Simulation summary

formula; case; theory; remark; stable charge across the gap of GaN [e]
H_i near the HfO2/GaN(0001) interface; 1.1 Å into the amorphous HfO2 from interface 1, the Ga face, (0001), of GaN against HfO2, bonded to 1 O at charge +1, bonded to 1 Ga + 1 Hf at charge -1; HSE06; "one site in one model; shallow levels aren't counted"; 1